DFT (r2SCAN) predicts that Y2Pt4InGa3 (P-4m2) has a spectral extent of optical hyperbolicity of 0.00 eV and an interband ε2 averaged over 800–2500 nm of 40. DFT (r2SCAN) predicts that Sc2Ag (Pnma) has a spectral extent of optical hyperbolicity of 0.00 eV and an interband ε2 averaged over 800–2500 nm of 33. DFT (r2SCAN) gives LaMg5Ag2 (Immm) a spectral extent of optical hyperbolicity of 0.00 eV and an interband ε2 averaged over 800–2500 nm of 37. DFT (r2SCAN) predicts that Ca2Pt3AuGa4 (P-4m2) has a spectral extent of optical hyperbolicity of 0.00 eV and an interband ε2 averaged over 800–2500 nm of 49.